DFT results

bare GaN(10-10), ordered monolayer of the phosphonic acid C18H39O3P (R-PO(OH)2 → RPO3H* + H*, R = octadecyl, H* on a surface anion), 4.06 molecules per nm², 2 per cell; rev-vdW-DF2 (remark: not checked against measurements; protons moved, so the layer isn't quite the equation's product); reaction energy per molecule relative to the uncoated surface and gas-phase molecules (negative = favorable) -5.63 eV; reaction energy per unit area relative to the uncoated surface and gas-phase molecules (negative = favorable) -22.8 eV/nm²
bare Cu(110), ordered monolayer of the carboxylic acid C13H26O2 (R-COOH → RCOO* + ½ H2, R = dodecyl), 5.58 molecules per nm², 1 per cell; BEEF-vdW on rev-vdW-DF2 geometries (remark: not checked against measurements; a thicker slab binds a little more weakly); reaction energy per molecule relative to the uncoated surface and gas-phase molecules (negative = favorable) -1.41 eV
bare Al(111), ordered monolayer of the carboxylic acid C13H23F3O2 (R-COOH → RCOO* + ½ H2, R = 12,12,12-trifluorododecyl), 4.84 molecules per nm², 1 per cell; BEEF-vdW on rev-vdW-DF2 geometries (remark: not checked against measurements; a thicker slab binds a little more weakly); reaction energy per molecule relative to the uncoated surface and gas-phase molecules (negative = favorable) -2.34 eV
bare Au(111), ordered monolayer of the sulfonic acid C18H38O3S (R-SO3H → RSO3* + ½ H2, R = octadecyl), 3.43 molecules per nm², 1 per cell; rev-vdW-DF2 (remark: not checked against measurements; without the herringbone reconstruction); reaction energy per molecule relative to the uncoated surface and gas-phase molecules (negative = favorable) -1.50 eV; reaction energy per unit area relative to the uncoated surface and gas-phase molecules (negative = favorable) -5.1 eV/nm²; bare-substrate work function 5.45 eV